Simulation summary

According to r2SCAN, an In atom (neighbours O at 2.16, 2.16, 2.24 and 2.32 Å; nearest metal Zn at 3.29 Å; 1.96 Å from the defect) with the most spin in its sphere at an O vacancy (charge +1; the missing O was bonded to 1 In, 1 Ga and 1 Zn; nearest metals In at 2.0 Å, Zn at 2.0 Å, Ga at 2.6 Å, Ga at 3.2 Å and In at 3.8 Å) in a-InGaZnO$_4$ obtained at a quenching rate of 3 K ps⁻¹ (remark: not checked against measurements; a learned potential made the glass; it may ionize in a larger cell; this method's Ga and In couplings were 30 to 70% too small in two measured radicals; the isotropic part lacks core polarization; this form is never the stable one in HSE06) has an isotropic ¹¹⁵In HFCC of 5262 MHz, a principal ¹¹⁵In hyperfine coupling constant of least magnitude of 5188 MHz, an A$_{mid}$(¹¹⁵In) (hyperfine principal value of intermediate magnitude) of 5189 MHz and an A$_{max}$(¹¹⁵In) (hyperfine principal value of largest magnitude) of 5409 MHz.